Crystal, Symmetry, Functional, ΔEf [eV per atom]
tetragonal CsAgI₂, "I4/mcm, no. 140", r2SCAN+rVV10, -1.04